DFT results

| formula | space group | system | functional | remark | result |
|---|---|---|---|---|---|
| α-Al2O3(0001) (hydroxylated, bridging OH: 15.3 nm⁻²) | - | band of the O-H stretch of OH bonded to two Al (one mode per cell) at the reacting site after the step O-H* + Ru(EtCp)2 → O-Ru(EtCp)* + EtCpH, 1.4 nm² supercell | r2SCAN+rVV10 | such values missed their lab check in r2SCAN+rVV10; the product may have lower forms | harmonic frequency 3807 1/cm; anharmonic wavenumber estimated from a Morse potential 3620 1/cm; vibrational wavenumber in the harmonic approximation with hydrogen exchanged for deuterium 2770 1/cm |
| Ir(111) with no preadsorbed species | - | band of the symmetric Pt-C stretch of CH3 bonded to Pt (one mode per cell) at the reacting site after the step Pt(MeCp)Me3 → C9H15Pt* + H* (Pt(MeCp)Me3 dissociates at a C-H bond of the ring's methyl), 1.0 nm² supercell | rev-vdW-DF2 | such values missed their lab check in r2SCAN+rVV10; the product may have lower forms | harmonic frequency 546 1/cm |
| hydroxylated hexagonal La2O3(0001), with 10.0 OH per nm² | - | band of the O-H stretch of OH bonded to three La (2 modes per cell) at the reacting site before the step O-H* + SiMe3(NMe2) → O-SiMe3* + HNMe2, 1.2 nm² cell | GGA-PBEsol | such values missed their lab check in r2SCAN+rVV10; one of several forms of this termination | intensity-weighted mean harmonic frequency 3714 1/cm |
| cubic CaF2 | - | complex formed by a native F interstitial and O replacing F (F_{i}–O_{F}), charge -1, C3v symmetry, local vibrational mode: the highest of 3, shared by the defect's O and F | RPBE at r2SCAN's lattice | - | harmonic vibrational frequency 477 1/cm |
| α-cristobalite SiO2(101) with 4.9 single silanols per nm² | - | band of the O-H stretch of hydrogen-bonded OH bonded to Si (one mode per cell) at the reacting site after the step B-O-H* + HfCl4 → B-O-HfCl3* + HCl (earlier: BCl3 binds at O-H and loses Cl as HCl, then H2O replaces the grafted group's Cl with OH, releasing HCl (twice)), 1.6 nm² cell | r2SCAN+rVV10 | such values missed their lab check in r2SCAN+rVV10; the product may have lower forms | harmonic frequency 3373 1/cm; vibrational wavenumber in the harmonic approximation with hydrogen exchanged for deuterium 2463 1/cm |
| Ru(0001), with a quarter layer of O in hcp hollows (2×2) | - | band of the C-C stretch of CH bonded to two C and Pt (mixed with the bend of CH bonded to two C and Pt; the 2nd highest in wavenumber of 4 such; one mode per cell) at the reacting site after the step Pt(MeCp)Me3 → C9H15Pt* + H* (Pt(MeCp)Me3 dissociates at a C-H bond of the ring's methyl), 1.0 nm² cell | GGA-PBEsol | such values missed their lab check in r2SCAN+rVV10; the product may have lower forms | harmonic frequency 1356 1/cm |
| (0001) face of beta-Si3N4 carrying 6.0 NH2 sites and 6.0 NH sites per nm² | - | band of the symmetric N-H stretch of NH2 bonded to Si (one mode per cell) at the reacting site before the step N-H* + N-HfCl3* → (N)2HfCl2* + HCl (earlier: HfCl4 binds at N-H and loses Cl as HCl), 1.5 nm² supercell | rev-vdW-DF2 | such values missed their lab check in r2SCAN+rVV10 | harmonic frequency 3437 1/cm |
| MgO | Fm-3m | B on Mg's site next to F on O's site, charge -1, C1 but nearly Cs symmetry, local vibrational mode: the only one, mainly a stretch of O-B | r2SCAN meta-GGA | its lab check passed, but had no case like this | harmonic vibrational frequency 1022 1/cm; mode wavenumber in the harmonic approximation (defect B as B-10 rather than B-11) 1048 1/cm; ¹⁸O-labelled mode wavenumber in the harmonic approximation (label replacing one ¹⁶O at 1.42 Å from the B of the defect) 996 1/cm |
| Mo(110) with no preadsorbed species | - | band of the antisymmetric C-H stretch of CH2 bonded to C and three Mo (one mode per cell) at the reacting site before the step Et* → CH2=CH2* + H* (earlier: Et is adsorbed alone), 1.1 nm² supercell | GGA-PBEsol | such values missed their lab check in r2SCAN+rVV10 | harmonic frequency 2538 1/cm |
| amorphous HfO2 with a surface OH density of 6.7 nm⁻² | - | band of the antisymmetric Hf-O stretch of O bonded to two Hf (mixed with the bend of OH bonded to two Hf; one mode per cell) at the reacting site after the step O-H* + HfCl4 → O-HfCl3* + HCl, 1.2 nm² supercell | r2SCAN+rVV10 | such values missed their lab check in r2SCAN+rVV10; one small patch, and a learned potential made the glass; the product may have lower forms | harmonic frequency 795 1/cm |
| zinc-blende AlAs | F-43m, #216 | complex formed by an interstitial H atom and Te replacing As (H_{i}–Te_{As}), charge 0, C3v symmetry, local vibrational mode: the 2nd highest of 2, a bend or wag of H across its bond to Al, 2-fold degenerate | RPBE at r2SCAN's lattice | - | harmonic frequency calculated in the 64-atom host supercell with one k-point 724 1/cm |
| wurtzite GaN | - | complex formed by a native N interstitial and B replacing Ga (N_{i}–B_{Ga}), charge +3, Cs symmetry, local vibrational mode: the 5th highest of 13, mostly of atoms other than the defect's N and B | r2SCAN meta-GGA | - | harmonic vibrational frequency 848 1/cm; ν̃_harm (¹⁴N → ¹⁵N at the defect's N) 846 1/cm |
| bare m-ZrO2(-111) | - | gain peak (mostly the C-H stretch of CH3 bonded to N; the higher in wavenumber of 2 such) in the infrared difference spectrum (after less before, reacting groups only, field normal to the surface, 20 cm-1 line width) of the step SiMe3(NMe2) → SiMe3* + NMe2*, 1.3 nm² supercell | r2SCAN+rVV10 | such values missed their lab check in r2SCAN+rVV10; the product may have lower forms | harmonic frequency 2998 1/cm |
| (111)-oriented bixbyite Y2O3 with a hydroxylated surface (bridging OH: 3.1 nm⁻²) | - | band of the Y-O stretch of O bonded to Mo and Y (mixed with the Mo-Cl stretch of Cl bonded to Mo; one mode per cell) at the reacting site after the step O-H* + MoO2Cl2 → O-MoO2Cl* + HCl, 1.9 nm² supercell | GGA-PBEsol | such values missed their lab check in r2SCAN+rVV10; the product may have lower forms | harmonic frequency 333 1/cm |
| zinc-blende SiGe | - | complex formed by an interstitial O atom and B replacing Si (O_{i}–B_{Si}), an ordered alloy, charge -1, C1 but nearly Cs symmetry, local vibrational mode: the highest of 6, mainly a stretch of Si-O | RPBE at r2SCAN's lattice | the structure may be metastable in r2SCAN | harmonic frequency calculated in the 64-atom host supercell with one k-point 966 1/cm |
| ZnS(110) (B3 structure) with a partially dissociated H2S layer (1:1 with surface Zn, one-third present as SH + H) | - | band of the S-H stretch of hydrogen-bonded SH2 bonded to Zn (the lower in wavenumber of 2 such; one mode per cell) at the reacting site after the step S-H* + MoO2Cl2 → S-MoO2Cl* + HCl, 1.2 nm² supercell | GGA-PBEsol | the product may have lower forms | harmonic frequency 2097 1/cm |
| HfZrO4 | Pc | C on O's site, polar orthorhombic phase, Hf and Zr in alternate (001) planes, charge +3, at a 4-fold site of O, C1 symmetry, local vibrational mode: the 2nd highest of 2, an asymmetric O-C-O stretch | RPBE at r2SCAN's lattice | its lab check passed, but had no case like this | harmonic vibrational frequency 977 1/cm |
| BN | F-43m | interstitial B, charge +1, D2d symmetry, local vibrational mode: the highest of 2, mainly a stretch of B-B | PBEsol at r2SCAN's lattice | - | harmonic vibrational frequency 1674 1/cm |
| CuAu-I ordered InGaAs2 | P-4m2 | Si on In's site next to interstitial H, In and Ga in alternate (001) planes (the real alloy is mostly random), charge 0, Cs symmetry, local vibrational mode: the 3rd highest of 5, a bend or wag of H across its bond to Si | HSE06 at r2SCAN's lattice | - | harmonic frequency calculated in the 64-atom host supercell with one k-point 820 1/cm |
| GaAs(110), with one OH on each top Ga and one H on each top As | - | gain peak (mostly the O-H stretch of weakly hydrogen-bonded OH bonded to Ga) in the infrared difference spectrum (after less before, reacting groups only, field normal to the surface, 20 cm-1 line width) of the step O-H* + MoO2Cl2 → O-MoO2Cl* + HCl, 1.4 nm² cell | r2SCAN+rVV10 | the product may have lower forms | harmonic frequency 3709 1/cm |
| dimerized Ge(100)-(2×1) slab with one Ge–SH and one Ge–H bond per dimer (all Ge–SH on the same side of the row) | - | band of the bend of SH bonded to Ge (mixed with the rock of CH3 bonded to Si; one mode per cell) at the reacting site after the step S-H* + SiMe3(NMe2) → S-SiMe3* + HNMe2, 1.3 nm² supercell | r2SCAN+rVV10 | the product may have lower forms | harmonic frequency 761 1/cm |
| clean Si(001)-(2×1) surface | - | band of the bend of SnH bonded to three Si (2 modes per cell) at the reacting site after the step GeH4(g) → GeH3* + H* (at the two atoms of one dimer (bare Si and bare Sn)), 2.4 nm² supercell | rev-vdW-DF2 | the product may have lower forms | intensity-weighted mean harmonic frequency 433 1/cm |
| Al(111) with no preadsorbed species | - | band of the antisymmetric deformation of CH3 bonded to Si (mixed with the antisymmetric deformation of CH3 bonded to Al; 4 modes per cell) at the reacting site after the step SiMe3* → SiMe2* + Me* (earlier: SiMe3(NMe2) dissociates at its bond to NMe2), 1.1 nm² supercell | GGA-PBEsol | such values missed their lab check in r2SCAN+rVV10; the product may have lower forms | intensity-weighted mean harmonic frequency 1367 1/cm |
| diamond (C) | - | complex formed by a native C interstitial and a substitutional Sn atom (C_{i}–Sn_{C}), charge +1, Cs symmetry, local vibrational mode: the 3rd highest of 4 found about its light atoms, mostly of atoms other than the defect's C | RPBE at r2SCAN's lattice | the defect has a further local mode, which wasn't calculated | harmonic vibrational frequency 1413 1/cm |
| amorphous InGaZnO4 with a surface OH density of 6.9 nm⁻² | - | band of the Si-O stretch of O bonded to Ga and Si (mixed with the Ga-O stretch of O bonded to Ga and Si; one mode per cell) at the reacting site before the step O-SiH3* + H2O → O-SiH2(OH)* + H2 (earlier: SiH3(NiPr2) binds at O-H and loses NiPr2 as HNiPr2), 1.2 nm² supercell | rev-vdW-DF2 | such values missed their lab check in r2SCAN+rVV10; one small patch, and a learned potential made the glass | harmonic frequency 971 1/cm |
| W(110) with a (2×1) half-layer of O in threefold hollows | - | band of the symmetric Si-C stretch of CH3 bonded to Si (one mode per cell) at the reacting site after the step SiMe3(NMe2) → SiMe3* + NMe2*, 1.1 nm² supercell | rev-vdW-DF2 | such values missed their lab check in r2SCAN+rVV10; the product may have lower forms | harmonic frequency 606 1/cm |